DFT results

r²SCAN+rVV10//rev-vdW-DF2 run on CH2OH adsorbed on Ir(211) precovered with 9.1 CO per nm², 1.09 nm² cell (remark: the same calculation in rev-vdW-DF2 missed its lab check on clean surfaces; the layer rearranges into a higher form than its reference, and a lower one may exist) finished: formation energy relative to CH₄(g), H₂O(g) and H₂(g) = 1.19 eV